Calculated properties

Calculations on p-toluidine adsorbed on amorphous Si3N4 with 4.3 NH2 and 4.3 NH per nm² (1.16 nm² cell) with transition-state theory on r2SCAN+rVV10 (remark: not checked against measurements; one patch of a glass that a learned potential made; the slab has a lower form) yield a Arrhenius activation energy of molecular desorption (250 °C) of 0.79 eV, a log10 of the prefactor of molecular desorption in s⁻¹ (250 °C) of 18.0, a log10 of the rate constant of molecular desorption in s⁻¹ (150 °C) of 8.5, a log10 of the rate constant of molecular desorption in s⁻¹ (250 °C) of 10.3, a log10 of the rate constant of molecular desorption in s⁻¹ (350 °C) of 11.5 and a log10 of the rate constant of molecular desorption in s⁻¹ (450 °C) of 12.4.

With transition-state theory on ωB97M-V//r2SCAN+rVV10, we obtain for H2O adsorbed on a full inhibitor layer of 2,2,6,6-tetramethyl-3,5-heptanedione (enol) (bound by Hthd + OH* → C11H19O2* + H2O; 1.4 per nm²) on amorphous SiO₂ with 4.1 OH/nm² (1.45 nm² supercell) (remark: r2SCAN+rVV10 missed its lab check on layers' densities and losses; one patch of a glass that a learned potential made; the reference surface relaxed to a lower form; the slab has a lower form) a Arrhenius activation energy of molecular desorption (250 °C) of 0.33 eV, a log10 of the rate constant of molecular desorption in s⁻¹ (150 °C) of 11.4, a log10 of the rate constant of molecular desorption in s⁻¹ (250 °C) of 12.2, a log10 of the rate constant of molecular desorption in s⁻¹ (350 °C) of 12.7 and a log10 of the rate constant of molecular desorption in s⁻¹ (450 °C) of 13.0.

With transition-state theory on r2SCAN+rVV10, we obtain for (1,3-cyclohexadiene)(p-cymene)ruthenium adsorbed on a full inhibitor layer of (dimethylamino)trimethylsilane (bound by SiMe3(NMe2) → SiC5H14N* + ½ H2; 1.9 per nm²), less one molecule per cell, on bare ruthenium(0001) (1.57 nm² supercell) (remark: not checked against measurements; with estimated vibrations) a Arrhenius activation energy of molecular desorption (250 °C) of 2.33 eV, a log10 of the prefactor of molecular desorption in s⁻¹ (250 °C) of 19.7, a log10 of the rate constant of molecular desorption in s⁻¹ (150 °C) of -8.1, a log10 of the rate constant of molecular desorption in s⁻¹ (250 °C) of -2.7 and a log10 of the rate constant of molecular desorption in s⁻¹ (350 °C) of 0.9.

With transition-state theory on r2SCAN+rVV10, we obtain for (1,3-cyclohexadiene)(p-cymene)ruthenium adsorbed on amorphous HfO₂ with 6.7 OH/nm² (1.19 nm² supercell) (remark: not checked against measurements; one patch of a glass that a learned potential made) a Arrhenius activation energy of molecular desorption (250 °C) of 1.34 eV, a log10 of the prefactor of molecular desorption in s⁻¹ (250 °C) of 18.6, a log10 of the rate constant of molecular desorption in s⁻¹ (150 °C) of 2.6, a log10 of the rate constant of molecular desorption in s⁻¹ (250 °C) of 5.7, a log10 of the rate constant of molecular desorption in s⁻¹ (350 °C) of 7.7 and a log10 of the rate constant of molecular desorption in s⁻¹ (450 °C) of 9.2.

With transition-state theory on rev-vdW-DF2//r2SCAN+rVV10, we obtain for (2,4-dimethylpentadienyl)(ethylcyclopentadienyl)ruthenium adsorbed on bare tungsten(110) (1.13 nm² supercell) (remark: this method missed its lab check on desorption; crowded by its periodic images; the adsorbed molecule has a nearly broken bond) a Arrhenius activation energy of molecular desorption (250 °C) of 4.00 eV, a log10 of the rate constant of molecular desorption in s⁻¹ (150 °C) of -27.6, a log10 of the rate constant of molecular desorption in s⁻¹ (250 °C) of -18.5, a log10 of the rate constant of molecular desorption in s⁻¹ (350 °C) of -12.3 and a log10 of the rate constant of molecular desorption in s⁻¹ (450 °C) of -7.9.

With transition-state theory on optB88-vdW//r2SCAN+rVV10, we obtain for tricarbonyl(cycloheptatriene)molybdenum adsorbed on a full inhibitor layer of ethanol (bound by EtOH + OH* → C2H5O* + H2O; 5.4 per nm²) on amorphous Al₂O₃ with 7.2 OH/nm² (1.11 nm² supercell) (remark: not checked against measurements; one patch of a glass that a learned potential made; the slab has a lower form; with estimated vibrations) a Arrhenius activation energy of molecular desorption (250 °C) of 0.74 eV, a log10 of the rate constant of molecular desorption in s⁻¹ (150 °C) of 9.1, a log10 of the rate constant of molecular desorption in s⁻¹ (250 °C) of 10.8 and a log10 of the rate constant of molecular desorption in s⁻¹ (350 °C) of 11.9.

With transition-state theory on rev-vdW-DF2//r2SCAN+rVV10, we obtain for tricarbonyl(trimethylenemethane)ruthenium adsorbed on a full inhibitor layer of butylphosphonic acid (bound by BuPO3H2 + OH* → PC4H10O3* + H2O; 3.4 per nm²) on amorphous TiO₂ with 4.1 OH/nm² (1.46 nm² supercell) (remark: not checked against measurements; one patch of a glass that a learned potential made; with estimated vibrations) a Arrhenius activation energy of molecular desorption (250 °C) of 0.54 eV, a log10 of the rate constant of molecular desorption in s⁻¹ (150 °C) of 11.2 and a log10 of the rate constant of molecular desorption in s⁻¹ (250 °C) of 12.4.